First-principles data

## MnGaGe (P4/nmm, No. 129), uniaxial [100] strain of -2.4%
AM05 results
remark: doubtful
E(ε) − E(0): 2.683 meV/atom

## Si3GeSn2 (I-4m2, No. 119), (001)-plane biaxial strain: +3%
PBEsol+SOC results
E(ε) − E(0): 14.40 meV/atom
average in-plane stress (tensile positive): 2.948 GPa

## zincblende ZnO, ε = -2.4% along [110], all other strain components zero
DFT (PBEsol) results
E(ε) − E(0): 5.831 meV/atom
uniaxial stress (+ tensile, − compressive): -5.288 GPa

## delafossite ScCuO2 (R-3m, No. 166), (11-20)-plane biaxial strain: +1%
optB88-vdW results
E(ε) − E(0): 1.912 meV/atom
average in-plane stress (tensile positive): 3.083 GPa

## wolframite-type ScTaO4, uniaxial [100] strain of -1%
r2SCAN meta-GGA results
E(ε) − E(0): 0.605 meV/atom
uniaxial stress (+ tensile, − compressive): -1.647 GPa

## Ge4RuP4 (P1, No. 1), (001)-plane biaxial strain: +1.5%
r2SCAN meta-GGA results
E(ε) − E(0): 5.723 meV/atom
average in-plane stress (tensile positive): 3.290 GPa

## Z-phase TaCrN (P4/nmm), +1.5% biaxial strain in the (001) plane, other dimensions held
MACE-MPA-0 (machine-learned potential) results
E(ε) − E(0): 10.53 meV/atom
average in-plane stress (tensile positive): 9.658 GPa

## ZrSHCl (R3m, No. 160), ε = +2.4% along [1-100], all other strain components zero
r2SCAN+D3(BJ) results
E(ε) − E(0): 5.199 meV/atom
uniaxial stress (+ tensile, − compressive): 3.981 GPa

## ZrSiO4 (I41/amd), -1% biaxial strain in the (110) plane
PET-OMat-S+D3(BJ) (machine-learned potential) results
E(ε) − E(0): 2.168 meV/atom
average in-plane stress (tensile positive): -3.163 GPa

## AlBN2 (P-4m2, No. 115), uniaxial [100] strain of -1.5%
DFT (PBEsol) results
E(ε) − E(0): 3.097 meV/atom
uniaxial stress (+ tensile, − compressive): -8.239 GPa

## InAlBP3 (Cm, No. 8), uniaxial [010] strain of -1.2%
DFT (PBEsol) results
E(ε) − E(0): 1.187 meV/atom
uniaxial stress (+ tensile, − compressive): -1.710 GPa

## Cd3Zn3S2Te4 (Cm), +0.5% biaxial strain in the (001) plane
r2SCAN meta-GGA results
E(ε) − E(0): 0.415 meV/atom
average in-plane stress (tensile positive): 0.459 GPa

## Li5PS (P4/mmm, No. 123), uniaxial [001] strain of +1.6%
rev-vdW-DF2 results
E(ε) − E(0): 0.669 meV/atom
uniaxial stress (+ tensile, − compressive): 0.952 GPa

## Rb2MgGeTe4 (I-42m, No. 121), (100)-plane biaxial strain: -0.8%
r2SCAN meta-GGA results
E(ε) − E(0): 0.629 meV/atom
average in-plane stress (tensile positive): -0.354 GPa

## Sr2PtAl (R3m), +2% uniaxial strain along [11-20], other dimensions held
MACE-MPA-0 (machine-learned potential) results
E(ε) − E(0): 1.945 meV/atom
uniaxial stress (+ tensile, − compressive): 0.909 GPa

## Ta7Pt (I4/mmm, No. 139), uniaxial [100] strain of -1%
EAM (force field) results
E(ε) − E(0): 0.999 meV/atom
uniaxial stress (+ tensile, − compressive): -1.775 GPa

## Si2GeSn (Fmm2, No. 42), ε = +1.5% along [001], all other strain components zero
DFT (PBEsol) results
E(ε) − E(0): 1.850 meV/atom
uniaxial stress (+ tensile, − compressive): 1.669 GPa

## In5As3SO2 (Pmm2, No. 25), ε = +1.6% along [100], all other strain components zero
DFT (PBEsol) results
E(ε) − E(0): 1.854 meV/atom
uniaxial stress (+ tensile, − compressive): 1.412 GPa

## CdBe4S2Se3 (Imm2), +1.5% uniaxial strain along [010]
PET-OMat-S (machine-learned potential) results
E(ε) − E(0): 1.384 meV/atom
uniaxial stress (+ tensile, − compressive): 1.609 GPa

## GeTiO4 (Cc, No. 9), (100)-plane biaxial strain: -1%
r2SCAN+D3(BJ)-ATM+SOC results
E(ε) − E(0): 0.142 meV/atom
average in-plane stress (tensile positive): -0.086 GPa

## KNaPb2Br6 (R3, No. 146), uniaxial [1-100] strain of +0.8%
PET-OMat-S+D3(BJ) (machine-learned potential) results
E(ε) − E(0): 0.092 meV/atom
uniaxial stress (+ tensile, − compressive): 0.102 GPa

## Na2TiTeO6 (R3, No. 146), (0001)-plane biaxial strain: -1.6%
MACE-MPA-0 (machine-learned potential) results
E(ε) − E(0): 5.534 meV/atom
average in-plane stress (tensile positive): -4.361 GPa

## hexagonal-diamond Ge, (11-20)-plane biaxial strain: +1.2%
Tersoff (force field) results
E(ε) − E(0): 3.485 meV/atom
average in-plane stress (tensile positive): 2.012 GPa

## Cu3Sc3SiSe8 (P-4), -3.6% biaxial strain in the (001) plane
PET-OMAD-S (machine-learned potential) results
E(ε) − E(0): 4.263 meV/atom
average in-plane stress (tensile positive): -0.770 GPa

## Be2Hg2ZnS5 (I-4m2, No. 119), uniaxial [110] strain of -3.6%
r2SCAN meta-GGA results
E(ε) − E(0): 4.502 meV/atom
uniaxial stress (+ tensile, − compressive): -1.966 GPa

## ZnAlAsS (R3m, No. 160), (10-10)-plane biaxial strain: +3%
r2SCAN meta-GGA results
E(ε) − E(0): 16.97 meV/atom
average in-plane stress (tensile positive): 4.128 GPa

## ZnO2 (Pa-3), -4.5% biaxial strain in the (001) plane
SevenNet-l3i5 (machine-learned potential) results
E(ε) − E(0): 30.08 meV/atom
average in-plane stress (tensile positive): -11.32 GPa

## In3AlP3Sb (Pmm2, No. 25), (100)-plane biaxial strain: +1%
PET-OMat-S+D3(BJ) (machine-learned potential) results
E(ε) − E(0): 1.916 meV/atom
average in-plane stress (tensile positive): 1.170 GPa

## wurtzite MgTe (P63mc, No. 186), strained +4.5% in shear between [11-20] and [1-100]
r2SCAN+D3(BJ)-ATM results
E(ε) − E(0): 2.663 meV/atom
shear stress component: 0.569 GPa

## Cd3HgTe4 (R3m, No. 160), ε = +2.25% along [1-100], all other strain components zero
r2SCAN meta-GGA results
E(ε) − E(0): 3.435 meV/atom
uniaxial stress (+ tensile, − compressive): 1.369 GPa

## monoclinic Ba2BiSbO6, uniaxial [100] strain of +2%
r2SCAN+D3(BJ)-ATM+SOC results
E(ε) − E(0): 3.201 meV/atom
uniaxial stress (+ tensile, − compressive): 3.250 GPa

## In2Ga2AsP2Sb (P2), +2% biaxial strain in the (100) plane
DFT (PBEsol) results
E(ε) − E(0): 5.546 meV/atom
average in-plane stress (tensile positive): 1.717 GPa